Computed values

With r²SCAN with HSE06 band edges, we obtain for O on F's site in LiSeF5 (Cc) (site 4a at 0.33 0.48 0.3) a number of singly occupied orbitals in the +1 charge state of 0.00, a number of singly occupied orbitals in the 0 charge state of 1 and a number of singly occupied orbitals in the -1 charge state of 0.00. With r²SCAN with HSE06 band edges, we obtain for a cobalt-on-tantalum antisite defect (CoTa) in Sr2CoTaO6 (Fm-3m, No. 225) (remark: further charges may be stable) a number of singly occupied orbitals in the 0 charge state of 0.00, a number of singly occupied orbitals in the -1 charge state of 5, a number of singly occupied orbitals in the -2 charge state of 4 and a number of singly occupied orbitals in the -3 charge state of 3. Calculations on a missing bismuth atom (VBi) in Bi5O7(NO3) (pentabismuth heptaoxide nitrate) (P21/c, No. 14) (site multiplicity 4, Wyckoff letter e, coordinates 0.3 0.56 0.41) with r²SCAN with HSE06 band edges yield a number of singly occupied orbitals in the +2 charge state of 1, a number of singly occupied orbitals in the +1 charge state of 2, a number of singly occupied orbitals in the 0 charge state of 1, a number of singly occupied orbitals in the -1 charge state of 0.00 and a number of singly occupied orbitals in the -3 charge state of 0.00. Calculations on tellurium substituting for arsenic (TeAs) in Sr3SnAs4 (Pnma, No. 62) (4c position, (x, y, z) = (0.02, 0.25, 0.39)) with r²SCAN+rVV10 with HSE06 band edges (remark: further charges may be stable) yield a number of singly occupied orbitals in the +1 charge state of 0.00 and a number of singly occupied orbitals in the 0 charge state of 1. Calculations on a missing magnesium atom (VMg) in Mg2HgTe3 (Cc, No. 9) (on the 4a site, fractional coordinates 0.0, 0.25, 0.5) with r²SCAN+rVV10 with HSE06 band edges (remark: further charges may be stable) yield a number of singly occupied orbitals in the +2 charge state of 0.00, a number of singly occupied orbitals in the -1 charge state of 1 and a number of singly occupied orbitals in the -2 charge state of 0.00. With r²SCAN with HSE06 band edges, we obtain for N on O's site in CuBO2 (I-42d) a number of singly occupied orbitals in the 0 charge state of 1 and a number of singly occupied orbitals in the -1 charge state of 0.00. Calculations on Zr vacancy in Fr2ZrW3O12 (C2) with r²SCAN with HSE06 band edges yield a number of singly occupied orbitals in the +4 charge state of 2, a number of singly occupied orbitals in the +3 charge state of 3, a number of singly occupied orbitals in the +1 charge state of 1, a number of singly occupied orbitals in the 0 charge state of 2, a number of singly occupied orbitals in the -1 charge state of 1 and a number of singly occupied orbitals in the -2 charge state of 0.00. With r²SCAN+rVV10 with HSE06 band edges, we obtain for magnesium substituting for aluminum (MgAl) in ordered AgGa0.5Al0.5Se2 (I-4, No. 82) (remark: further charges may be stable) a number of singly occupied orbitals in the 0 charge state of 1 and a number of singly occupied orbitals in the -1 charge state of 0.00. With r²SCAN with HSE06 band edges, we obtain for tantalum substituting for tungsten (TaW) in Ag2W2O7 (silver pyrotungstate) (P-1, No. 2) (2i Wyckoff site with reduced coordinates (0.23, 0.79, 0.05)) (remark: further charges may be stable) a number of singly occupied orbitals in the 0 charge state of 1 and a number of singly occupied orbitals in the -1 charge state of 0.00. With r²SCAN+rVV10 with HSE06 band edges, we obtain for nickel substituting for platinum (NiPt) in PtOF2 (Pca21, No. 29) (remark: further charges may be stable) a number of singly occupied orbitals in the 0 charge state of 0.00 and a number of singly occupied orbitals in the -2 charge state of 2. Calculations on lithium substituting for strontium (LiSr) in ordered Sr0.5Ca0.5O (I41/amd, No. 141) with r²SCAN with HSE06 band edges (remark: further charges may be stable) yield a number of singly occupied orbitals in the 0 charge state of 1 and a number of singly occupied orbitals in the -1 charge state of 0.00. With r²SCAN+rVV10 with HSE06 band edges, we obtain for Al on Sn's site in K3Na2SnP3 (Cmce) (remark: further charges may be stable) a number of singly occupied orbitals in the +1 charge state of 0.00, a number of singly occupied orbitals in the 0 charge state of 1 and a number of singly occupied orbitals in the -1 charge state of 0.00. Calculations on Te on S's site in Mg4Te3S (Pmn21) with r²SCAN+rVV10 with HSE06 band edges yield a number of singly occupied orbitals in the +1 charge state of 1 and a number of singly occupied orbitals in the 0 charge state of 0.00. Calculations on Be vacancy in BeAs2 (C2/c) (site 8f at 0.08 0.19 0.08) with r²SCAN with HSE06 band edges (remark: further charges may be stable) yield a number of singly occupied orbitals in the 0 charge state of 0.00, a number of singly occupied orbitals in the -1 charge state of 1 and a number of singly occupied orbitals in the -2 charge state of 0.00. With r²SCAN with HSE06 band edges, we obtain for Cu on Y's site in 2H-YCuO2 (P63/mmc) (remark: further charges may be stable) a number of singly occupied orbitals in the 0 charge state of 2, a number of singly occupied orbitals in the -1 charge state of 1, a number of singly occupied orbitals in the -2 charge state of 0.00 and a number of singly occupied orbitals in the -4 charge state of 0.00. Calculations on a nickel interstitial (Ni_i) in 3C-carborundum (F-43m, No. 216) with r²SCAN with HSE06 band edges (remark: further charges may be stable) yield a number of singly occupied orbitals in the +2 charge state of 2, a number of singly occupied orbitals in the +1 charge state of 1 and a number of singly occupied orbitals in the 0 charge state of 0.00. Calculations on a missing lithium atom (VLi) in Li2Mg2(SO4)3 (Pbcn, No. 60) with r²SCAN with HSE06 band edges (remark: further charges may be stable) yield a number of singly occupied orbitals in the 0 charge state of 1 and a number of singly occupied orbitals in the -1 charge state of 0.00. With r²SCAN+rVV10 with HSE06 band edges, we obtain for oxygen substituting for nitrogen (ON) in C6H5Cu2N5 (P21/c, No. 14) (site multiplicity 4, Wyckoff letter e, coordinates 0.29 0.06 0.78) (remark: further charges may be stable) a number of singly occupied orbitals in the +1 charge state of 0.00 and a number of singly occupied orbitals in the 0 charge state of 1. With r²SCAN+rVV10 with HSE06 band edges, we obtain for a missing cadmium atom (VCd) in ordered Mg0.5Cd0.5Te (Cm, No. 8) (on the 2a site, fractional coordinates 0.75, 0, 0.25) a number of singly occupied orbitals in the +2 charge state of 0.00, a number of singly occupied orbitals in the -1 charge state of 1 and a number of singly occupied orbitals in the -2 charge state of 0.00. With r²SCAN with HSE06 band edges, we obtain for chlorine substituting for oxygen (ClO) in BiTa7O19 (P-6c2, No. 188) (12l site at (0.1, 0.38, 0.06)) (remark: further charges may be stable) a number of singly occupied orbitals in the +1 charge state of 0.00 and a number of singly occupied orbitals in the 0 charge state of 1. With r²SCAN+rVV10 with HSE06 band edges, we obtain for As on Se's site in K3NbSe4 (Pnma) (site 4c at 0.48 0.25 0.08) (remark: further charges may be stable) a number of singly occupied orbitals in the 0 charge state of 1 and a number of singly occupied orbitals in the -1 charge state of 0.00. Calculations on chlorine substituting for sulfur (ClS) in KNbS2 (P63/mmc, No. 194) with r²SCAN with HSE06 band edges yield a number of singly occupied orbitals in the +1 charge state of 0.00 and a number of singly occupied orbitals in the 0 charge state of 1. Calculations on a missing selenium atom (VSe) in TlPt2Se3 (P-3m1, No. 164) with r²SCAN with HSE06 band edges (remark: further charges may be stable) yield a number of singly occupied orbitals in the 0 charge state of 0.00 and a number of singly occupied orbitals in the -1 charge state of 1. Calculations on C on Sn's site in Ta2RuPtSn2 (I-42d) with r²SCAN with HSE06 band edges (remark: further charges may be stable) yield a number of singly occupied orbitals in the +4 charge state of 0.00, a number of singly occupied orbitals in the +2 charge state of 2, a number of singly occupied orbitals in the 0 charge state of 0.00 and a number of singly occupied orbitals in the -1 charge state of 1.